Calculations on bcc Fe [Im-3m] with r2SCAN yield a DOS within ~0.4 eV of EF of 0.777 states/eV per atom, a spin polarization near the Fermi level of -64.77 % and a largest on-site spin moment of 2.714 Bohr magnetons. Experimentally, it has an ordered moment of 2.2 μB (for Fe, polarized neutron diffraction).

With r2SCAN, we obtain for substitutional Ag on the Pd site (site 4 of 4) in monoclinic AuPd8Y3 [Cm, No. 8] (1 in 24) a unit-cell parameter c of 9.357 Å, an avg. dopant–NN distance (12 neighbors) of 2.905 Å and a relative change in mean atomic volume of 0.359 %.

With MVS, we obtain for tetragonal Se4Ti5 [I4/m, No. 87] a DOS within ~0.4 eV of EF of 0.755 states/eV per atom.

Calculations on a neutral Se vacancy (next to 2 Mo and 1 Nb) in a sheet of NbMoSe4 (36-atom cell, from the pure elements) with r²SCAN+D3(BJ)-ATM yield a ΔEf of 2.63 eV.

Calculations on orthorhombic CaN4SrZr2 [Imma, No. 74] with LDA yield a DOS within ~0.4 eV of EF of 0.197 states/eV per atom.

With r2SCAN, we obtain for triclinic Ag2Cl6KRb [P-1, No. 2] a K0 of 15 GPa.

With HSE06, we obtain for the (001) surface plane of orthorhombic FeScZr2 [Pnma, No. 62] (8.5 Å film) (remark: doubtful: it includes the strain energy of another functional's geometry) a surface energy per unit area of 1.66 J/m2.

With PBEsol, we obtain for substitutional I on the S site (site 2 of 3) in monoclinic S4SiSr2 [P2_1/m, No. 11] (1 in 16) an energy of substitution of 1.53 eV.